First-principles data

crystal	space group	system	theory	interatomic distance of the most elongated Ti-O neighbor pair at 0% strain in tension [angstrom]
TiO₂	P4₂/mnm	rutile structure, uniaxial tensile stress along [110]	r2SCAN	1.981